Simulation summary

formula & system & functional & remark & result \\
\hline
Mo solute atom at the [1-10]-axis Σ3 symmetric tilt CSL boundary on the (111) plane of bcc W & replacing the most tightly squeezed tungsten atom, one solute atom for every 0.70 nm² & r²SCAN & this method missed its lab check & dopant or impurity segregation energy, bulk W substitutional site as zero (negative if trapped) -0.06 eV \\
S at the coincidence-site interface joining W(001) to TiN(001) & solute coverage 1 atom per 0.80 nm², 8:9 coincidence cell, 45° rotation, TiN strained -0.2% and -0.2% & RPBE & not checked against measurements; an idealized interface, with no sites tried inside the TiN & impurity segregation energy from substitutional solution in bulk tungsten, energetically most favourable site (negative if bound) -3.48 eV \\